Computed values

* Ni6P2Sb4Sr3 (space group Immm): r²SCAN optical absorption per unit volume of a small spherical particle in water between 400 and 700 nm 22 μm²/μm³, optical absorption per unit volume of a small spherical particle in water between 700 and 1350 nm 6.6 μm²/μm³
* Pd2CuAg (space group R3m): r²SCAN optical absorption per unit volume of a small spherical particle in water between 400 and 700 nm 20 μm²/μm³, optical absorption per unit volume of a small spherical particle in water between 700 and 1350 nm 5.1 μm²/μm³
* In3PdRh2 (space group P-3m1): r²SCAN optical absorption per unit volume of a small spherical particle in water between 400 and 700 nm 23 μm²/μm³, optical absorption per unit volume of a small spherical particle in water between 700 and 1350 nm 9.1 μm²/μm³
* Ge2Rh3 (space group Cmcm): r²SCAN optical absorption per unit volume of a small spherical particle in water between 400 and 700 nm 14 μm²/μm³, optical absorption per unit volume of a small spherical particle in water between 700 and 1350 nm 5.0 μm²/μm³
* As3Sb4Se (space group Pm): r²SCAN+rVV10 optical absorption per unit volume of a small spherical particle in water between 400 and 700 nm 8.1 μm²/μm³, optical absorption per unit volume of a small spherical particle in water between 700 and 1350 nm 2.2 μm²/μm³
* Mg2IrPd (space group P4/mmm): r²SCAN optical absorption per unit volume of a small spherical particle in water between 400 and 700 nm 21 μm²/μm³, optical absorption per unit volume of a small spherical particle in water between 700 and 1350 nm 5.6 μm²/μm³
* CaF5Sr (space group P4/mmm): r²SCAN optical absorption per unit volume of a small spherical particle in water between 400 and 700 nm 7.1 μm²/μm³, optical absorption per unit volume of a small spherical particle in water between 700 and 1350 nm 16 μm²/μm³
* Ba2RhIrZn6 (space group R-3m): r²SCAN optical absorption per unit volume of a small spherical particle in water between 400 and 700 nm 19 μm²/μm³, optical absorption per unit volume of a small spherical particle in water between 700 and 1350 nm 9.8 μm²/μm³